Simulation summary

clean TiN(100), reaction RuO4 → RuO3* + O* at a full inhibitor layer of (dimethylamino)dimethyl(octyl)silane (bound by SiMe2(nOct)(NMe2) → SiC12H28N* + ½ H2; 1.1 per nm²), less one molecule per cell,, 1.78 nm² slab cell, gas phase at 10 Pa
functional: transition-state theory on r2SCAN+rVV10
remark: not checked against measurements; from a constrained structure, not a true saddle; its electronic state is in doubt; no saddle was found; with estimated vibrations
log10 of the probability of reaction per gas-surface collision at 250 °C: 0.0

bare (110) face of molybdenum, reaction MoO2Br2 → MoO2Br* + Br* at a full inhibitor layer of butanethiol (bound by BuSH → C4H9S* + ½ H2; 5.9 per nm²), 1.54 nm² slab cell, gas phase at 10 Pa
functional: transition-state theory on optB88-vdW//r2SCAN+rVV10
remark: not checked against measurements; from a constrained structure, not a true saddle; the inhibitors move aside, over an unknown barrier; the top may be a constrained point on the way into the layer; with estimated vibrations
log10 of the probability of reaction per gas-surface collision at 400 °C: -15.9

a-Al$_2$O$_3$ with a surface OH coverage of 7.2 per nm², reaction [C4H10O3P]* + Mo(PhEt)2 → [C4H10O3P]Mo(PhEt)* + PhEt (Mo(PhEt)2 = bis(ethylbenzene)molybdenum) at a full inhibitor layer of butylphosphonic acid (bound by BuPO3H2 + OH* → PC4H10O3* + H2O; 5.4 per nm²), less one molecule per cell,, 1.11 nm² slab cell, gas phase at 10 Pa
functional: transition-state theory on optB88-vdW//r2SCAN+rVV10
remark: not checked against measurements; from a constrained structure, not a true saddle; one patch of a glass that a learned potential made; the products lie above the transition state; the reference layer relaxed to a lower form; the slab has a lower form; with estimated vibrations
log10 of the probability of reaction per gas-surface collision at 250 °C: -19.9

amorphous MoO3 with 4.1 OH per nm² (a model of molybdenum's native oxide), carrying the product of Ru(PhEt)(Et-chd) → Ru(PhEt)* + Et-chd, reaction Ru(PhEt)* + H2 → Ru(H2)* + PhEt, 1.46 nm² slab cell, gas phase at 10 Pa
functional: transition-state theory on r2SCAN+rVV10
remark: not checked against measurements; a lower path may exist; from a constrained structure, not a true saddle; its electronic state is in doubt; one patch of a glass that a learned potential made; the precursor's own reaction is doubtful; with estimated vibrations
log10 of the probability of reaction per gas-surface collision at 250 °C: -9.0

bare amorphous HfO2, reaction MoF6 → MoF5* + F*, 1.19 nm² cell, gas at 10 Pa
functional: transition-state theory on r2SCAN+rVV10
remark: this method missed its lab check on sticking probabilities; a higher saddle may lie on the way; a lower, reacted state exists; an upper limit; no saddle was found; one patch of a glass that a learned potential made
log10 of the probability of reaction per gas-surface collision at 250 °C: 0.0

bare (111) face of copper, reaction [C6H6N]* + Ru(EtCp)(NC4H4) → EtCp* + [C6H6N]Ru(NC4H4) (Ru(EtCp)(NC4H4) = (ethylcyclopentadienyl)(pyrrolyl)ruthenium) at a full inhibitor layer of aniline (bound by aniline → C6H6N* + ½ H2; 5.4 per nm²), 1.48 nm² slab cell, gas phase at 10 Pa
functional: transition-state theory on rev-vdW-DF2//r2SCAN+rVV10
remark: not checked against measurements; a higher saddle may lie on the way; a surface atom is drawn up, over an unknown barrier; no saddle was found; the products lie above the transition state; with estimated vibrations
log10 of the probability of reaction per gas-surface collision at 250 °C: -40.2

bare (110) face of tungsten, reaction Mo(C6H6)2 → C12H11Mo* + H* (by C-H scission) at a full inhibitor layer of butanethiol (bound by BuSH → C4H9S* + ½ H2; 6.1 per nm²), 1.48 nm² slab cell, gas phase at 10 Pa
functional: transition-state theory on r2SCAN+rVV10
remark: not checked against measurements; a structure isn't fully relaxed; from a constrained structure, not a true saddle; the inhibitors move aside, over an unknown barrier; with estimated vibrations
log10 of the probability of reaction per gas-surface collision at 250 °C: -61.1

amorphous SiO2 with 4.1 OH per nm², reaction O-H* + Mn(iPr-amd)2 → O-Mn(iPr-amd)* + HiPr-amd (Mn(iPr-amd)2 = bis(N,N'-diisopropylacetamidinato)manganese), 1.45 nm² cell, gas at 10 Pa
functional: transition-state theory on rev-vdW-DF2//r2SCAN+rVV10
remark: this method missed its lab check on sticking probabilities; an upper limit; no saddle was found; one patch of a glass that a learned potential made; the slab has a lower form
log10 of the probability of reaction per gas-surface collision at 250 °C: 0.0